Computed values

| Compound | System | Functional | Remark | ΔGr (byproduct removed to the gas phase, T = 25 °C, pi = 1 bar for every gas) [eV] | ΔGr (byproduct removed to the gas phase, T = 400 °C, pi = 1 bar for every gas) [eV] | ΔGr (byproduct removed to the gas phase, T = 900 °C, pi = 1 bar for every gas) [eV] |
|---|---|---|---|---|---|---|
| organosilicate glass (SiCOH) with one methyl group to each Si (modelled as Si22C22O33H66) | reaction Si-CH3 + H2O → Si-OH + CH4 of one molecule with one Si-CH3 bond, at one 1.83 Å bond picked for a low product, with the attacked Si bonded to 3 O and 1 C, and the leaving C to 3 H and 1 Si at angles of 108°, 111° and 113° to the bond | r²SCAN+rVV10 | this method missed its lab check on reaction energies; the glass is a bond-switching model | -1.36 | -1.29 | -1.18 |